Calculated properties

| compound | symmetry | theory | transport spin polarisation Pt (negative for minority spin) [%] | smallest principal plasma frequency [eV] | max. eigenvalue of the ωp tensor [eV] | resistivity–mean free path product [10⁻¹⁶ Ω m²] | best-axis ρλ product [10⁻¹⁶ Ω m²] | ρλ figure of merit along the least favorable axis [10⁻¹⁶ Ω m²] |
|---|---|---|---|---|---|---|---|---|
| ThCo5 | P6/mmm, #191 | r²SCAN | 43 | 3.14 | 3.94 | 15.0 | 12.1 | 17.1 |
| WTcIr2 | Cmcm, #63 | r²SCAN | 0.00 | 4.51 | 6.19 | 10.7 | 7.9 | 13.2 |
| HfCoSi | Pnma, #62 | r²SCAN | -11 | 1.79 | 1.88 | 33.5 | 31.0 | 35.7 |
| VRu5Ir2 | Amm2, #38 | r²SCAN | 0.00 | 4.55 | 5.66 | 10.1 | 8.9 | 13.7 |
| TaNi | Pmma, #51 | r²SCAN | 11 | 4.23 | 7.11 | 8.5 | 5.4 | 12.8 |
| α-molybdenum disilicide | - | r²SCAN | 0.00 | 2.15 | 2.64 | 58.8 | 50.1 | 64.4 |
| TaRe2Rh3 | P2/c, #13 | r²SCAN | 0.00 | 3.97 | 5.04 | 11.9 | 9.3 | 15.0 |
| NbAl | Cmmm, #65 | r²SCAN | 0.00 | 4.73 | 6.20 | 11.8 | 10.0 | 14.6 |